Simulation summary

- Y2CuAgSn [Pm]: DFT-r2SCAN (remark: doubtful: the cell and its end members may not have kept one structure) Y₂Cu₂Sn–Y₂Ag₂Sn mixing energy (Cmmm endmembers as reference) 13.99 meV atom⁻¹
- Y₄CuAg₃Sn₂ [Cm, #8]: DFT-PBEsol (remark: doubtful: the cell and its end members may not have kept one structure) Y₂Cu₂Sn–Y₂Ag₂Sn mixing energy (Cmmm endmembers as reference) 11.02 meV atom⁻¹